{"formula": "Ti2CrH2", "sg": "I4/mmm", "xc": "GGA-PBEsol", "electronic DOS in a window of about ±0.2 eV centered on the Fermi energy [states/eV per atom]": 0.642, "G_Hill [GPa]": 54.35, "Hill Young's modulus EH [GPa]": 146.9, "elastic tensor component C11 [GPa]": 274.3, "elastic tensor component C12 [GPa]": 96.07, "elastic tensor component C13 [GPa]": 140.1}